With r2SCAN, we obtain for tetragonal Ta₄CoBe [P4/mcc] a modulus of elasticity in shear of 97 GPa and a Young's modulus of 253 GPa. Calculations on the (101̄0) surface plane of hexagonal GaTi₄N₃ [P6₃/mmc] with r2SCAN (remark: on (10−10), next to Ti) yield an Ea(H₂* dissociation, r2SCAN) of 0.19 eV and a transition-state energy ETS for dissociative adsorption of H₂ (r²SCAN) of -0.05 eV. Calculations on monoclinic BiCuO₂ [P2₁/m] with r2SCAN yield a r2SCAN-calculated ε_inf of 6.58. Calculations on monoclinic AgZnGaTe₃ [Cm] with r²SCAN with spin-orbit coupling yield a valence-band-edge spin splitting calculated with r²SCAN of 11 meV, a VBM k-linear spin-splitting strength (r2SCAN+SOC) of 0.30 eV Å, a Rashba contribution to the spin texture at the valence band edge (r2SCAN) of 90 %, a r²SCAN VB-edge uniaxial spin fraction of 52 % and an overall proportion of VBM spin polarization along one axis from r2SCAN of 52 %. With r2SCAN, we obtain for paramelaconite (Cu₄O₃) a stabilization energy of the lowest collinear or noncollinear state relative to the ferromagnet of 30 meV per magnetic atom. With r²SCAN+rVV10, we obtain for the (111̄) surface plane of monoclinic ordered Na₁.₅Li₀.₅Ga₂Se₃ [C2/m] a surface energy γ of 0.53 J/m^2. Calculations on Sc2TiO5 [Cmc21] (gap: HSE06, wavelength: 589, thickness: 500) with r²SCAN with independent particles and HSE06's gap, where absorption reaches 1 per μm (remark: by direct transitions alone, 0.06 eV above the indirect gap) yield a threshold energy hν for an absorption coefficient of 1 per micron of 5.04 eV. With r2SCAN, we obtain for Ir2TaGa [P4/mmm] a mass density of 17.83 g/cm³, an E_compound − E_competing phases of 17 meV per atom, an E_coh of 6.90 eV atom⁻¹ and an electronic DOS g(EF) of 0.36 per eV per atom. Calculations on TbRh2Sn [I4/mmm] with r2SCAN yield a ΔE for the lowest-energy site swap of two unlike atoms of 1.53 eV. With r2SCAN, we obtain for the (-111) surface of Lu17Al6CrO36 [P1] (remark: may be polar) a surface energy γ of 1.81 J/m^2. Calculations on FeB-type YNi [Pnma] with r2SCAN yield a mass density of 6.09 g/cm³, an E_compound − E_competing phases of -28 meV per atom, an E_coh of 4.76 eV atom⁻¹ and an electronic DOS g(EF) of 0.70 per eV per atom. Calculations on tetragonal Ru₂VIn [P4/mmm] with r2SCAN yield a formation energy per atom of -0.28 eV atom⁻¹.